DFT results

TiNiAg (I4mm) | PBEsol | E_f -0.2 eV per atom
Zr2ZnAl (Cmmm) | HSE06 | calculated band gap 0.0 eV
ordered Ge0.5Si0.5O2 (Cmmm), -3% biaxial strain in the (001) plane | GLLB-SC | calculated min. direct gap 6.050 eV
IrPdO4 (Cmmm) | SevenNet-0 (machine-learned potential) | incompressibility 205 GPa
CaZnPH (R-3m) | rev-vdW-DF2 | C13 27.42 GPa | C33 108.5 GPa | C44 45.26 GPa | isotropic Poisson ratio (VRH) 0.198 | longitudinal sound speed in the polycrystalline material 6.022 km s⁻¹ | S-wave velocity of the polycrystalline material 3.696 km s⁻¹
Ba2Pd3 (Immm), on the lattice of Sr2Pd3 | PBEsol | calculated band gap 0.0 eV
MnOs2Al3 (Cmmm) | LDA | average DOS within approximately ±0.4 eV of the Fermi level 0.631 states/eV per atom | highest spin moment of any atom 2.696 μ_B
Ti5WSb2 (P-4m2) | mBEEF (remark: doubtful: the average over energy may be far from the value at the Fermi level itself, and can even change the other way) | average DOS within approximately ±0.2 eV of the Fermi level 1.387 states/eV per atom
Ni2Co3Pd (P-6m2), -1% biaxial strain in the (11-20) plane | PBEsol | average DOS within approximately ±0.2 eV of the Fermi level 1.029 states/eV per atom | electron spin polarization in an energy window around E_F -68.89 % | highest spin moment of any atom 1.800 μ_B | strain energy 2.893 meV per atom | mean biaxial stress (tension positive) -4.099 GPa
AgCd2AlTe4 (I-42m), -1.5% biaxial strain in the (001) plane | HSE06 | volume 33 Å³/atom
BeMg3TeS3 (Cm) | PBEsol | volume 22 Å³/atom
ordered In0.75Al0.25As0.5P0.5 (P3m1) | optB88-vdW (remark: doubtful: it includes the strain energy of another functional's geometry) | E_f -0.3 eV per atom
wurtzite MgTe (P6_3mc), -3% uniaxial strain along [11-20], other dimensions held | r2SCAN | strain energy 5.539 meV per atom | uniaxial stress σ (positive in tension) -1.782 GPa
Pb2ZnO3 (Immm) | r2SCAN (remark: without LO-TO splitting) | highest phonon wavenumber at q = 0 (without LO–TO splitting) 507 cm^-1
Mg2HgN2 (I4/mmm) | PBEsol (remark: without LO-TO splitting) | highest phonon wavenumber at q = 0 (without LO–TO splitting) 634 cm^-1
CrVO4-type GaPO4 | HSE06+BSE | refractive index at 589 nm including excitonic effects 1.764 [measured: GaPO4 (quartz type, P3121): refractive index 1.603 (at 589 nm)]